{"formula": "Cd₃Hg₃S₄Se₂", "sg": "P3m1", "xc": "GGA-PBEsol", "modulus of rigidity (Hill average) [GPa]": 15.43, "polycrystalline Young's modulus (Hill) [GPa]": 42.46, "single-crystal elastic constant C11 [GPa]": 78.37, "single-crystal elastic constant C12 [GPa]": 49.33, "single-crystal elastic constant C13 [GPa]": 42.14, "single-crystal elastic constant C33 [GPa]": 89.07}
{"formula": "NaSbO₂", "sg": "C2/c", "xc": "HSE06", "calculated E_g^dir [eV]": 2.565}
{"formula": "PdAlSn", "sg": "F4̄3m", "xc": "HSE03", "single-crystal elastic constant C44 [GPa]": 37.14, "Poisson's ratio (Voigt–Reuss–Hill average)": 0.358, "longitudinal sound speed in the polycrystalline material [km/s]": 4.553, "speed of sound (shear waves, polycrystal) [km/s]": 2.142, "Θ_D (elastic) [K]": 266.6}
{"formula": "Al₄As₃Bi", "sg": "P4̄3m", "xc": "evGW@r2SCAN", "calculated bandgap [eV]": 1.3}
{"formula": "LiHS", "sg": "Ama2", "xc": "r2SCAN+D4", "lowest q = 0 optical phonon frequency ν_opt (minus sign if imaginary) [1/cm]": 134.2, "mean high-frequency relative permittivity": 3.004, "n_avg (long-wavelength limit, mean over directions)": 1.733}
{"formula": "rock-salt NbC", "case": "[110], [001] shear strain component = +3.6%", "xc": "PBEsol+DMFT", "calculated bandgap [eV]": 0.0, "experimental value": "unstrained NbC (NaCl type, Fm-3m): band gap 0 eV (a metal, no gap)"}
{"formula": "BaCrNiAs2", "sg": "I-4m2", "case": "+3.6% biaxial strain in the (100) plane, other dimensions held", "xc": "r²SCAN", "remark": "doubtful", "average distance from each atom to its closest neighbor [Å]": 2.660, "min. As–1NN distance [Å]": 2.442, "maximum distance from As to its first-shell neighbors [Å]": 2.483}
{"formula": "KTlI₂", "sg": "R3m", "case": "+4.5% axial strain in the [112̄0] direction", "xc": "PET-OMat-S (machine-learned potential)", "volume per atom [Å3/atom]": 47}
{"formula": "FrInS₂", "sg": "C2/c", "xc": "PET-MAD-S 1.6+D3(BJ) (machine-learned potential)", "modulus of rigidity (Hill average) [GPa]": 4.61, "polycrystalline Young's modulus (Hill) [GPa]": 12.68, "Poisson's ratio (Voigt–Reuss–Hill average)": 0.374, "longitudinal sound speed in the polycrystalline material [km/s]": 2.196, "speed of sound (shear waves, polycrystal) [km/s]": 0.985, "Θ_D (elastic) [K]": 101.0}
{"formula": "SrCa₂Zn", "sg": "P4/mmm", "xc": "HSE06", "volume per atom [Å3/atom]": 37}
{"formula": "KSnAs", "sg": "P3m1", "xc": "GGA-PBEsol", "remark": "without LO-TO splitting", "maximum zone-center phonon frequency (no LO-TO splitting) [1/cm]": 212}
{"formula": "Ra2ZnWO6", "sg": "Fm-3m", "xc": "HSE06", "remark": "without LO-TO splitting", "maximum zone-center phonon frequency (no LO-TO splitting) [1/cm]": 806}